{"formula": "amorphous Ga-Zn mixed oxide with a molar Ga-to-Zn ratio of 1:1", "case": "Zn atom (neighbours O at 1.89, 1.93 and 1.97 Å; nearest metal Ga at 2.77 Å; 3.61 Å from the defect) at an O vacancy holding one H (charge 0; as H on metal; the missing O was bonded to 1 Ga and 3 Zn; nearest metals Zn at 2.0 Å, Zn at 2.0 Å, Ga at 2.0 Å, Zn at 2.1 Å and Zn at 3.6 Å)", "xc": "HSE06 on r²SCAN geometries", "remark": "not checked against measurements; a learned potential made the glass; the isotropic part lacks core polarization; this form is never the stable one in HSE06", "isotropic ⁶⁷Zn hyperfine coupling [MHz]": 161, "principal ⁶⁷Zn hyperfine value (smallest in size) [MHz]": 150, "principal ⁶⁷Zn hyperfine value (middle in size) [MHz]": 152, "principal ⁶⁷Zn hyperfine value (largest in size) [MHz]": 181}
{"formula": "zinc blende ZnO with Sr on 8.33% of the cation sites", "case": "stress-free, one quasi-random Zn44Sr4O48 cell", "xc": "r²SCAN+rVV10", "remark": "not checked against measurements", "energy relative to the wurtzite phase [meV per formula unit]": 20.4}
{"formula": "I⁻ production by DEA to gas-phase RuI(CO)2 with Ru(CO)2 as the neutral fragment", "xc": "r²SCAN-D4//ωB97X-D3(BJ)", "remark": "not checked against measurements", "thermochemical threshold energy at 0 K [eV]": -0.05}
{"formula": "isolated neutral Mo–Lu atom pair", "case": "lowest electronic state found, classical scattering by the repulsive part of the potential, by centre-of-mass energy", "xc": "scalar-relativistic ωB97M-V", "remark": "not checked against measurements", "momentum-transfer cross section (at 100 eV) [Å²]": 4.71, "momentum-transfer cross section (at 300 eV) [Å²]": 3.14, "momentum-transfer cross section (at 1000 eV) [Å²]": 1.85, "momentum-transfer cross section (at 3000 eV) [Å²]": 1.04}